According to PBEsol on HSE06 geometries, the complex formed by lithium incorporated on the gallium sublattice and zirconium incorporated on the gallium sublattice in monoclinic Ga$_2$O$_3$ (charge +1, spin 1, on the Ga site with 4 O at a mean 1.84 Å and the Ga site with 6 O at a mean 2.00 Å, about C1 symmetry) has a total net spin on gallium atoms of -0.03 electrons, a total net spin on lithium atoms of -0.01 electrons, a total net spin on oxygen atoms of 2.04 electrons and a total net spin on zirconium atoms of 0.00 electrons.

At the HSE06 ΔSCF on r²SCAN geometries level, the O atom (of those within 4 Å) whose 1s level changes most at interstitial H (charge -1) in amorphous oxide with a metal composition of In:Ga:Zn = 1:3:6 (remark: not checked against measurements; a learned potential made the glass; some sites include a lasting rearrangement of the glass; most sites probably have a lower form) shows a 1σ spread of the O 1s core-level binding-energy shift over 32 sites of 0.48 eV.